Computed values

Task: estimate the RPBE result for P_Si at the CoSi₂(111)/Ru(0001) coincidence interface (Si-terminated CoSi₂) (A = 0.86 nm² per solute, coincidence lattice of 7:13 surface meshes, azimuthal rotation 5.2°, Ru strained by 2% and 2%) (remark: not checked against measurements; an idealized interface, with no sites tried inside the Ru).
Answer: segregation energy from a substitutional site in bulk CoSi2 (negative if bound) (most stable site) -0.41 eV

Task: estimate the r2SCAN+rVV10 result for the band of the skeletal bend at Hf bonded to five F and O (mixed with the skeletal bend at Hf bonded to two F and four O; 2 modes per cell) on amorphous HfO2 with 6.7 F per nm² (1.2 nm² cell) (remark: one small patch, and a learned potential made the glass; less sure, as it couples to atoms that were held).
Answer: share of the named motion in the band 42 %

Task: estimate the ωB97M-V/SMD//B3LYP-D4 result for Si–H bond cleavage in Si(OH)F₂-H by HF in aqueous solution (with 3 extra explicit water molecules and 1 M etchant, via an associative route) (remark: this method missed its lab check; the change with temperature is unreliable).
Answer: Gibbs energy barrier at 80 °C (largest rise from the reactants or any minimum reached first) 72.4 kJ/mol and log10 of the Eyring rate per bond in s⁻¹ (80 °C, 1 mol/L of etchant) 2.2

Task: estimate the ωB97M-V//PBE0-D3(BJ) result for gaseous Sn(OH).
Answer: ground-state spin multiplicity 2

Task: estimate the r²SCAN result for an O atom (bonded to 1 In and 2 Zn at 1.92 to 2.09 Å) in amorphous mixed oxide of indium, gallium and zinc in the atomic proportions 4:2:3 (defect-free quenched configuration #3) (remark: such values missed their lab check; a learned potential made the glass).
Answer: quadrupole coupling C_Q of ¹⁷O 4.83 MHz and field-gradient asymmetry η 0.58

Task: estimate the r²SCAN result for the bcc Mo(110) / fluorite PtAl2(110) junction (listed from the bottom up, matched at 14:4 surface cells, strained by up to 2.5%, each crystal's close-packed rows turned from the last one's by 14°) (remark: an idealized interface).
Answer: interlayer spacing (between the lower Mo and the upper PtAl2) 2.32 Å, shortest Mo-Al distance (between the lower Mo and the upper PtAl2) 2.54 Å and shortest Mo-Pt distance (between the lower Mo and the upper PtAl2) 2.68 Å

Task: estimate the transition-state theory on HSE06-D3(BJ)//r2SCAN+rVV10 result for the reaction [C7H17NO2Si]H* + MoO2Cl2 → [C7H17NO2Si]MoO2Cl* + HCl at a full inhibitor layer of (3-aminopropyl)triethoxysilane (bound by APTES + H* → SiC7H18NO2* + C2H6O; 1.4 per nm²), less one molecule per cell, on a-SiO₂ with an OH site density of 4.1 sites/nm² (surface cell area 1.45 nm², p = 10 Pa) (remark: not checked against measurements; one patch of a glass that a learned potential made; the slab has a lower form; with estimated vibrations).
Answer: Arrhenius activation energy of the reaction from the adsorbed state (400 °C) 1.33 eV, log10 of the rate constant of the reaction from the adsorbed state in s⁻¹ (400 °C) 4.0, log10 of the reverse rate constant in s⁻¹ (400 °C) 11.5, Arrhenius activation energy of desorption of the gaseous product (400 °C) 0.26 eV, log10 of the rate constant of desorption of the gaseous product in s⁻¹ (400 °C) 13.0 and log10 of the reaction probability per collision (400 °C) -5.2

Task: estimate the HSE06-D3(BJ)//r2SCAN+rVV10 result for the etch step (*N)2ZrF2 + H2O(g) → (*N)ZrF2(OH) + *NH (H2O breaking the Zr-N back bond; once the site has reacted with 1 HF; Zr in place of the reacting Si atom; the site also has a dative bond to *NH; the site also has a dative bond to *NH2) on (0001) face of beta-Si₃N₄ carrying 6.0 NH₂ and 6.0 NH groups per square nanometer (supercell cross-section 1.50 nm²) (remark: not checked against measurements; other bonds change too).
Answer: reaction energy (from the separated reactants to the product, at the best site found) -0.83 eV

Task: estimate the rev-vdW-DF2 result for RuCp2 adsorbed on bare C54-TiSi2(001) (molecular adsorbate, areal density 0.64 nm⁻²) (remark: not checked against measurements; partly dissociated, with a bond stretched by over 18%; the thin slab distorts; the surface is metastable, as it has a lower form).
Answer: adsorption energy (negative if bound) -2.15 eV

Q: What does B2GP-PLYP-D3(BJ)//ωB97X-D3(BJ) give for the gas-phase dissociative electron attachment e⁻ + GaMe2(OPh) → GaMe(OPh) + CH3⁻ (remark: not checked against measurements)?
A: The thermochemical threshold energy at 0 K is 3.22 eV.

Task: estimate the DD-RSH-CAM result for the point defect Zr_Sc in cubic scandia (Wyckoff 8a site, 6-fold coordinated by O, mean neighbour distance 2.12 Å).
Answer: distance from the Zr atom to its nearest neighbour, O (charge +1) 2.09 Å, displacement of the Zr atom from the lattice site (charge +1) 0.00 Å, distance from the Zr atom to its nearest neighbour, O (charge 0) 2.13 Å, displacement of the Zr atom from the lattice site (charge 0) 0.13 Å, distance from the Zr atom to its nearest neighbour, O (charge -1) 2.09 Å and displacement of the Zr atom from the lattice site (charge -1) 0.28 Å

Q: What does DD-RSH-CAM give for interstitial Pt in B-Ta2O5 [C2/c]?
A: The distance from the Pt atom to its nearest neighbour, O (charge +6) is 1.92 Å, the distance from the Pt atom to its nearest neighbour, O (charge +5) is 1.93 Å, the distance from the Pt atom to its nearest neighbour, O (charge +4) is 1.93 Å, the distance from the Pt atom to its nearest neighbour, O (charge +2) is 1.98 Å and the distance from the Pt atom to its nearest neighbour, O (charge 0) is 1.96 Å.

Task: estimate the B3LYP-D4/C-PCM result for the first transition state in the aqueous cleavage of the B-O bond of B(OH)F-OSi(OH)3 (a cluster model of borosilicate glass) by HF (3 further explicit waters, etchant at 1 mol/L, associative path; at this point: B-F forms and H transfer).
Answer: B-O distance (bond to the leaving group) 1.388 Å, magnitude of the imaginary frequency 260 cm-1, B-F distance (forming bond) 2.009 Å and angle between the forming bond and the bond to the leaving group 98 degrees

Task: estimate the optB88-vdW//rev-vdW-DF2 result for the surface reaction Ru(C₂H₅)F₄* + H* ⟶ RuF₄* + C₂H₆* on the Ru(0001) slab (remark: this method puts whole depositions too far uphill).
Answer: reaction energy (each species adsorbed separately) 0.00 eV

Q: What does PBEsol (partly with r2SCAN force constants) + T-matrix and Boltzmann transport give for the point defect Ag_Ga in zinc-blende gallium(III) arsenide (charge state -2, free-carrier scattering neglected, defect concentration 1 × 10²⁰ cm⁻³) (remark: the same calculation in r2SCAN missed its lab check on dopants that give free carriers; the defect's scattering is probably a little low)?
A: The lattice thermal conductivity at 300 K (with only the defect's force-constant change) is 23.2 W/(m K).

Q: What does ωB97M-V//ωB97X-D3(BJ) give for the gas-phase dissociative electron attachment e⁻ + WCp(CO) → W(CO) + Cp⁻ (remark: not checked against measurements; a ground state's spin is unsure)?
A: The thermochemical threshold energy at 0 K is 2.94 eV.

Task: estimate the PW6B95-D3(BJ)//ωB97X-D3(BJ) result for the gas-phase abstraction Nb((CH3)3CN)(N(CH3)2)3 + H → Nb(CH3C(CH2)(CH3)N)(N(CH3)2)3 + H2 (remark: the same calculation in ωB97M-V missed its lab check on activation energies).
Answer: activation enthalpy at 298 K (from separated reactants, doublet path) 33.8 kJ/mol

Q: What does r²SCAN give for a Zn atom (neighbours O at 1.93, 1.95, 2.03, 2.27 and 2.37 Å; nearest metal Zn at 2.99 Å; 3.49 Å from the defect) at an O vacancy (charge +1; the missing O was bonded to 1 In, 1 Ga and 2 Zn; nearest metals Ga at 1.8 Å, In at 2.0 Å, Zn at 2.1 Å, Zn at 2.1 Å and Zn at 3.5 Å) in amorphous mixed oxide of indium, gallium and zinc in the atomic proportions 1:3:6 (remark: a learned potential made the glass; this form is never the stable one in HSE06)?
A: The net s spin on the atom (in its PAW sphere) is 0.003 electrons, the net p spin on the atom (in its PAW sphere) is 0.003 electrons and the net d spin on the atom (in its PAW sphere) is 0.001 electrons.

Task: estimate the B3LYP-D4/C-PCM with 12 explicit outer waters result for the AsO₂(OH)²⁻ ion in water solution (trigonal-pyramidal geometry, singlet state).
Answer: mean bond length from As to oxo 1.760 Å, mean bond length from As to hydroxide 1.906 Å, mean number of hydrogen bonds donated to the outer waters 1 and mean number of hydrogen bonds accepted from the outer waters 8

Q: What does r²SCAN give for Mn on Y's site in cubic Y2O3 [Ia-3] (on the 8a site with 6 O neighbours at a mean 2.28 Å)?
A: The unpaired electrons (charge +1) is 3, the unpaired electrons (charge 0) is 4, the unpaired electrons (charge -1) is 5, the local moment on the Mn atom (charge +1, in its PAW sphere) is 3.00 μB, the local moment on the Mn atom (charge 0, in its PAW sphere) is 3.80 μB and the local moment on the Mn atom (charge -1, in its PAW sphere) is 4.55 μB.

Q: What does r2SCAN+rVV10 give for zinc blende AlN with Sr on 4.17% of the cation sites and Sn on 4.17% of the cation sites (stress-free, one quasi-random Al44Sr2Sn2N48 cell) (remark: not checked against measurements)?
A: The lattice constant a is 4.435 Å.

Q: What does RPBE give for boron displaced off-center from the platinum lattice site in platinum silicide (PtSi) [Pnma, No. 62] (remark: not checked against measurements; the crystal distorts easily, so it may depend on the cell; a host atom left its site as it relaxed)?
A: The formation energy relative to that of B's most stable site (extreme Pt-rich limit, where a native defect costs no energy) is 0.57 eV, the formation energy relative to that of B's most stable site (extreme Si-rich limit, where a native defect costs no energy) is 0.00 eV and the formation energy relative to that of B's most stable site (chemical potentials midway between their two extremes) is 0.00 eV.

Task: estimate the DD-PBE0 result for nitrogen incorporated in place of oxygen in an amorphous In-Zn-O network (In-to-Zn ratio of 2 to 1) (O site originally coordinated by four In atoms at 2.13, 2.17, 2.18 and 2.24 Å) (remark: a learned potential made the glass; not checked against measurements, and a related check on crystals missed; a single hole may be bound too weakly; one site in one model).
Answer: transition level below conduction band (+1/0) 0.16 eV, transition level below conduction band (0/-1) 0.69 eV, transition level above valence band (+1/0) 2.31 eV and transition level above valence band (0/-1) 1.77 eV

Task: estimate the r2SCAN + T-matrix and Boltzmann transport result for the point defect Mg_Ga in indium gallium zinc oxide (ZnInGaO₄) [R3m, No. 160] (ordered host, 1×10²⁰ defects per cm³ in charge state -1, excluding free-carrier scattering) (remark: this method missed its lab check on dopants that give free carriers; the defect's scattering is probably a little low; the real, disordered material conducts heat much less well).
Answer: mean phonon-defect scattering rate (0.5 THz) 0.0057 ns⁻¹, mean phonon-defect scattering rate (1 THz) 0.082 ns⁻¹, mean phonon-defect scattering rate (1.5 THz) 0.39 ns⁻¹, mean phonon-defect scattering rate (2 THz) 1.1 ns⁻¹, mean phonon-defect scattering rate (3 THz) 14 ns⁻¹ and mean phonon-defect scattering rate (4 THz) 11 ns⁻¹